First-principles data

With r2SCAN-D4/SMD//B3LYP-D4, we obtain for water-induced phosphorus–oxygen bond rupture in a cluster model of P2O5–SiO2 glass, PO(OH)2-OSi(OH)3, in aqueous media (3 further explicit waters, in pure water, a second alternative to the lowest path found, dissociative path) (remark: this method missed its lab check; rough, as a constrained structure stands in for a saddle) a Gibbs energy barrier at 25 °C (largest rise from the reactants or any minimum reached first) of 149.5 kJ/mol.
Calculations on a zinc-on-germanium substitution in rutile GeO2 (lowest formation energy configuration for each q) with DD-r2SCAN (remark: not checked against measurements) yield a relaxation volume (charge -1, Fermi level at the valence band top) of 5.3 Å³ and a relaxation volume (charge -1, Fermi level at the conduction band bottom) of -3.1 Å³.
Calculations on nonpolar orthorhombic Pbcn HfO2 co-doped with 3.12 cat.% La and 3.12 cat.% Gd and charge-compensated by vacancies on 1.56% of the oxygen sites (zero pressure, one Hf30LaGdO63 SQS) with r2SCAN+rVV10 yield an effective coordination number of La of 5.5, a mean bond length of La of 2.378 Å, an effective coordination number of Hf of 5.7, a mean bond length of Hf of 2.078 Å, an effective coordination number of Gd of 5.9 and a mean bond length of Gd of 2.273 Å.
With r2SCAN + T-matrix and Boltzmann transport, we obtain for a scandium-on-tin substitution in rutile O2Sn [P42/mnm] ([defect] = 1×10²⁰ cm⁻³, q = -1, ignoring scattering from mobile carriers) (remark: this method missed its lab check on dopants that give free carriers) a mean phonon-defect scattering rate from the mass change alone (1.5 THz) of 0.29 ns⁻¹, a mean phonon-defect scattering rate from the mass change alone (2 THz) of 0.95 ns⁻¹, a mean phonon-defect scattering rate from the mass change alone (3 THz) of 5.7 ns⁻¹, a mean phonon-defect scattering rate from the mass change alone (4 THz) of 24 ns⁻¹, a mean phonon-defect scattering rate from the mass change alone (6 THz) of 50 ns⁻¹ and a mean phonon-defect scattering rate from the mass change alone (8 THz) of 40 ns⁻¹.
Calculations on the aqueous oxidation of the Si-C bond of Si(OH)3-CH3 (a cluster model of a low-k organosilicate) by peracetic acid (3 further explicit waters, etchant at 1 mol/L, multistep oxidation) with ωB97M-V/SMD//B3LYP-D4 (remark: this method missed its lab check) yield an electronic energy of the reactant complex relative to the separated reactants of -50.4 kJ/mol, an electronic energy of the first transition state relative to the separated reactants (Si-O forms) of 30.0 kJ/mol, an electronic energy of the intermediate relative to the separated reactants (adduct) of 18.1 kJ/mol and an electronic energy of the product complex relative to the separated reactants of -389.6 kJ/mol.
Calculations on Cd on Zn's site in ZnTe [F-43m] (neutral) with r2SCAN + T-matrix and Boltzmann transport (remark: this method missed its lab check; a lower structure may have been missed; this charge state may not be the stable one) yield a lattice thermal conductivity at 300 K (1e17 defects/cm³) of 18.1 W/(m K), a lattice thermal conductivity at 300 K (1e18 defects/cm³) of 18.0 W/(m K), a lattice thermal conductivity at 300 K (1e19 defects/cm³) of 17.5 W/(m K), a lattice thermal conductivity at 300 K (1e20 defects/cm³) of 14.6 W/(m K) and a lattice thermal conductivity at 300 K (1e21 defects/cm³) of 8.19 W/(m K).
Calculations on Pt on Si's site next to interstitial Na in diamond cubic Si [Fd-3m] (net spin 1 μB at charge +2 and 0 μB at charge +1) with HSE06 (remark: the spin is unsure; the pair isn't bound at some charges; one charge would lose its carrier to a band) yield a transition level above valence band (+2/+1) of 0.00 eV and a transition level below conduction band (+2/+1) of 1.14 eV.
With B2GP-PLYP-D3(BJ)//ωB97X-D3(BJ), we obtain for the gas-phase dissociation BH2(NHMe) → BH2 + NHMe (remark: not checked against measurements) a bond dissociation energy at 0 K of 5.79 eV.
With r2SCAN-D4//ωB97X-D3(BJ), we obtain for MoOF → MoF + O (gas phase) (remark: not checked against measurements) a bond dissociation energy at 0 K of 6.52 eV.
Calculations on GaMg [I41/a] (relaxed using the r2SCAN functional) with r2SCAN with spin–orbit coupling + Boltzmann transport with a constant relaxation time (remark: the same calculation in r2SCAN missed its lab check on Hall coefficients for a constant mean free path) yield an ordinary weak-field Hall coefficient at 295 K (negative if electron-like) (field along a) of -0.088 ×10⁻¹⁰ m³/C, an ordinary weak-field Hall coefficient at 295 K (negative if electron-like) (field along c) of 1.83 ×10⁻¹⁰ m³/C and an ordinary weak-field Hall coefficient at 295 K (negative if electron-like) (averaged over directions) of 0.552 ×10⁻¹⁰ m³/C.
Calculations on an O atom (neighbours Ga at 1.90 Å (which has 3 O), In at 2.07 Å (5 O), In at 2.33 Å (6 O), In at 2.40 Å (5 O); 2.42 Å from the defect) at an O vacancy (charge 0; the missing O was bonded to 2 In and 1 Ga; nearest metals Ga at 1.6 Å, In at 1.8 Å, In at 1.9 Å, In at 3.1 Å and Ga at 3.3 Å) in amorphous 4:2:3 indium-gallium-zinc oxide with r2SCAN with half a core hole (remark: such values missed their lab check; a learned potential made the glass) yield a shift of the onset of the O K-edge absorption (relative to the same atom without the defect) of -0.55 eV and a shift of the centroid of the O K-edge absorption (relative to the same atom without the defect) of -0.35 eV.
With RPBE//rev-vdW-DF2, we obtain for the reaction SiH2N(C(CH3)(NCH3))(CH3)* → SiHN(C(CH3)(NCH3))(CH3)* + H* on Ni-terminated δ-Ni2Si(100) (axes b < a < c) an activation barrier from the adsorbed reactant of 0.45 eV.
Calculations on a surface O atom (bonded to H, and to O of the adsorbate; accepting an H bond from O, donating an H bond to O; 0.9 Å above the adsorbate-free surface's top heavy atom) beside reacted atomic O (turned into HO2 (with OH from the slab, on Si)) on 4H-SiC(0001), with one OH on each top Si atom (coverage 1.02 per nm²) with r2SCAN ΔSCF on r2SCAN+rVV10 geometries (remark: an idealized termination; other products may be lower; less sure, as electrons probably drifted into a level that the hole pulls down) yield a core-level O 1s binding energy (from the vacuum level of the adsorbate-free surface, calibrated to one measured line) of 538.01 eV.
Calculations on the aqueous half-reaction [VO2(OH)2]⁻ + H2O + H⁺ + e⁻ ⇌ [VO(OH)3(H2O)]⁻ with PBE0-D3(BJ)/SMD//B3LYP-D4 with no outer waters (remark: the same calculation in ωB97M-V/SMD missed its lab check; the method's mean absolute error on like measurements is 0.38 V) yield a standard reduction potential vs SHE of 0.10 V.
With r2SCAN with HSE06 band edges + a hydrogenic model with r2SCAN's band mass, we obtain for W on In's site in wurtzite InN [P63mc] (with chemical potentials relative to the elements of -1.09 eV for W and 0 eV for In) (remark: an unsure finite-size correction; not checked against measurements) a formation energy with Fermi level at valence band top (charge +2) of -2.87 eV, a formation energy with Fermi level at valence band top (charge +1) of -2.21 eV and a formation energy with Fermi level at valence band top (charge 0) of -1.54 eV.
Calculations on grain-boundary Zr in bcc Mo, S3 (112)[1-10] symmetric tilt boundary (1 solute atom per 0.73 nm²) with RPBE (remark: only its sign in r2SCAN was checked against measurements) yield a Rice-Wang change in the work of separation per solute atom (negative if embrittling) (solute at its most stable site on either fracture surface) of -0.84 eV.